First-principles data

HSE06 run on triclinic C6H9N7O3 (P-1) finished: calculated energy band gap = 3.26 eV
HSE06 run on tetragonal Tl2EuP4O12 (I-4) finished: calculated energy band gap = 1.98 eV
r²SCAN run on tetragonal NiRh2Ir (I4/mmm) finished: calculated energy band gap = 0.00 eV
r²SCAN run on orthorhombic Sc2TiIn3 (Cmmm) finished: calculated energy band gap = 0.00 eV
HSE06 run on Ba6Sb3O (Cmc21) finished: calculated energy band gap = 0.00 eV
HSE06 run on orthorhombic YAu6In (Pmm2) finished: calculated energy band gap = 0.00 eV
r²SCAN run on 2-MnP4 finished: calculated energy band gap = 0.54 eV; vs lab value: MnP4 (monoclinic 8-layer (8L), C2/c): band gap 0.28 eV (single crystal, thermal gap, twice the resistivity activation energy, resistivity vs temperature)
HSE06 run on Rb4OI2 (I4/mmm) finished: calculated energy band gap = 2.02 eV